r²SCAN predicts that Ta2V3W (R-3m, #166) (remark: metallic, and in good metals electrons carry most of the heat) has a carrier thermal conductivity at room temperature according to the Wiedemann–Franz law of 55 W/m·K, a B/G ratio of 2.48, a longitudinal sound velocity of 5.33 km s⁻¹, a transverse acoustic velocity of 2.73 km s⁻¹, a Debye velocity of 3.06 km s⁻¹, a T_Debye of 365 K and a minimum lattice contribution to the thermal conductivity of 0.97 W/m·K.
r²SCAN gives Sc8Pd2Pt (C2/m, #12) an average Bader charge of Sc of 1.28 e, an average Bader charge of Pd of -3.28 e and an average Bader charge of Pt of -3.67 e.
r2SCAN shifted to the HSE06 gap gives FrRbHgF4 (I4mm, #107) a direct absorption onset at α = 1 μm⁻¹ of 5.11 eV, a calculated absorption onset relative to the band gap of 1.44 eV, a direct absorption onset at α = 10 μm⁻¹ of 5.24 eV, a direct contribution to the absorption coefficient at 589 nm of 0.00 per μm and an ideal PCE at 0.5 μm absorber thickness (direct transitions only) of 0.0 %.
r²SCAN gives Sr2ScAlO5 (Ima2, #46) an energy offset between the first and second valence bands of 0.06 eV.